Computed values

NaBiSn2O6 (space group P4/mmm) / r²SCAN+rVV10 / electron band mass 0.48 m_e
CsIF6 (space group R-3m) / AM05 (remark: doubtful) / electron band mass 2.83 m_e
PbCO3 (space group Pmmn, No. 59) / r²SCAN+rVV10 / electron band mass 1.54 m_e
AsFCl2 (space group Cm, No. 8), 1 GPa / optB88-vdW / electron band mass 0.83 m_e
C14H24Ge2 (space group C2/m, No. 12) / HISS (remark: doubtful) / electron band mass 2.20 m_e
Cs2Rb2KCuSb2 (space group R-3m, No. 166), +2% biaxial strain parallel to (10-10) / PBEsol / electron band mass 0.18 m_e
InGa2TeSe2 (space group P3m1, No. 156) / mBEEF / electron band mass 0.17 m_e
C4H5N2O3P (space group P21/c, No. 14), 2 GPa / r²SCAN+D3(BJ) / electron band mass 2.20 m_e